Simulation summary

Compound, Space group, System, Functional, Epl of the lowest plasmon mode (best-conducting or average polarization) [eV]
potassium zinc aluminum germanide KZnAl3Ge, #63, "wavelength: 633, thickness: 10", "PBE, for the best-conducting or the mean polarisation", 11.65